First-principles data

When the second TS in the cleavage of the Ge-N linkage of the GeF3-NH2 cluster by H3PO4 in water, modelling the surface oxide on an Ge nitride (3 further explicit waters, etchant at 1 mol/L, associative path; at this point: Ge-O forms) is calculated with B3LYP-D4/C-PCM, the Ge–N_LG distance (LG: leaving group) is 1.977 Å, the magnitude of the imaginary frequency ν‡ is 107 cm^-1, the incipient Ge–O bond length is 3.112 Å and the bond angle between the attacking and departing groups is 90 deg.